Computed values

PdAlSn (F-43m, cubic) by hybrid DFT (HSE06) => electronic density of states near the Fermi level (within about 0.2 eV) 0.273 states/eV per atom, average band velocity magnitude at E_F 12.26 10⁵ m/s, Hill shear modulus 33.36 GPa, aggregate Young's modulus Y (VRH) 90.70 GPa, elastic constant C11 144.4 GPa, elastic constant C12 89.01 GPa
TiRuAl2 (Fm-3m) by WC => electronic density of states near the Fermi level (within about 0.2 eV) 1.091 states/eV per atom, average band velocity magnitude at E_F 2.418 10⁵ m/s, spin polarisation near the Fermi level 58.35 %, largest atomic spin magnetic moment 0.389 Bohr magnetons
LuSc2InN (P4/mmm) by AM05 => electronic density of states near the Fermi level (within about 0.2 eV) 0.440 states/eV per atom
Hf₂CuB₂ (Cmmm, orthorhombic) by DFT (PBEsol) => electronic density of states near the Fermi level (within about 0.2 eV) 0.374 states/eV per atom, Hill shear modulus 117.2 GPa, aggregate Young's modulus Y (VRH) 291.1 GPa, free-carrier plasma energy averaged over all directions 4.492 eV, directionally averaged resistivity–mean free path product 13.00 10⁻¹⁶ Ω m², ν (Hill average) 0.241
Hf₂Ni₂Sn (Cmmm, orthorhombic) by DFT (r2SCAN) => electronic density of states near the Fermi level (within about 0.2 eV) 0.521 states/eV per atom
cubic perovskite BaFeO₃, +1.2% (111) biaxial strain by hybrid DFT (HSE06) => electronic density of states near the Fermi level (within about 0.2 eV) 0.094 states/eV per atom, spin polarisation near the Fermi level 99.98 %, largest atomic spin magnetic moment 3.749 Bohr magnetons, strain-induced change in total energy 3.792 meV/atom, ⟨σ_∥⟩ (tension positive) 4.048 GPa
RuCu (P4/mmm, tetragonal) by DFT (PBEsol) => electronic density of states near the Fermi level (within about 0.2 eV) 1.336 states/eV per atom, average band velocity magnitude at E_F 3.852 10⁵ m/s
MgPt₂In (I4/mmm, tetragonal), +3% (001) biaxial strain by hybrid DFT (HSE06) => electronic density of states near the Fermi level (within about 0.2 eV) 0.381 states/eV per atom, average band velocity magnitude at E_F 7.801 10⁵ m/s, strain-induced change in total energy 15.08 meV/atom, ⟨σ_∥⟩ (tension positive) 4.232 GPa
MoTi (Pm-3m, cubic) by DFT-LDA => electronic density of states near the Fermi level (within about 0.2 eV) 1.608 states/eV per atom, average band velocity magnitude at E_F 4.380 10⁵ m/s
LaPtNAs (P4/nmm, tetragonal) by optB86b-vdW => electronic density of states near the Fermi level (within about 0.2 eV) 0.496 states/eV per atom
Pt5CdP (P4/mmm) by vdW-DF3-opt1 => electronic density of states near the Fermi level (within about 0.2 eV) 0.451 states/eV per atom
Sc₂Zn₃Al (Cm, monoclinic) by hybrid DFT (HSE06) => electronic density of states near the Fermi level (within about 0.2 eV) 0.475 states/eV per atom